Calculated properties

Hf4GeSi (I422, no. 97), neutral Ge on the Si site (Ge_{Si}), 24-atom cell; vdW-DF-C09; mean density of states in a window of roughly ±0.4 eV centred on EF: 0.451 states/eV per atom
Hf2In4Ga (P4/mbm); OFR2 (remark: doubtful: it includes the strain energy of another functional's geometry); formation energy: -0.27 eV/atom